DFT results

When HfFePd6 intermetallic (P63/mmc, no. 194) is calculated with r2SCAN, the electronic density of states near the Fermi level (within about 0.4 eV) is 0.448 states/eV per atom, the spin polarization near E_F is -23.82 % and the highest spin magnetic moment among all atomic sites is 3.666 μB. When Co2CuSn4 (R-3m) is calculated with MACE-MPA-0 (machine-learned potential), the G_Hill is 38.07 GPa, the Hill-averaged Young's modulus is 100.1 GPa, the single-crystal elastic constant C11 is 137.6 GPa, the single-crystal elastic constant C12 is 65.57 GPa, the single-crystal elastic constant C13 is 63.64 GPa and the single-crystal elastic constant C33 is 151.3 GPa.